Calculated properties

With mBJ, we obtain for ordered CaZnS1.25Se0.75 [P3m1] a computed band gap of 2.73 eV. With HSE, we obtain for Ge3Sn [C2/m] a computed band gap of 0.00 eV. Calculations on Hg2I4BrCl [P1] with HSEsol yield a computed band gap of 2.81 eV. With r²SCAN, we obtain for Cs2HgI [Cmcm] (in the Cs2HgBr lattice) a computed band gap of 0.00 eV. Calculations on Ag4IrCu [I422] (in the Mg4IrCu lattice) with rev-vdW-DF2 yield a computed band gap of 0.00 eV. With HSE, we obtain for MoPt [P-6m2] (in the MoRu lattice) a computed band gap of 0.00 eV. Calculations on Tl2PdHgI6 [C2/m] with GGA-PBEsol yield a computed band gap of 1.06 eV. Calculations on NbMoPtAl5 [Pmm2] with HSE yield a computed band gap of 0.00 eV. Calculations on Cs2K2ZnP2 [R-3m] (+1.5% biaxial strain parallel to (11-20)) with r²SCAN yield a computed band gap of 1.24 eV. With GGA-PBEsol, we obtain for SrPdFeGe2 [F222] a computed band gap of 0.00 eV. With LAK, we obtain for Li4Sr3SnGeN6 [Cm] a computed band gap of 2.72 eV. Calculations on Rb2ThCl4IBr [Cm] with HSE yield a computed band gap of 5.50 eV.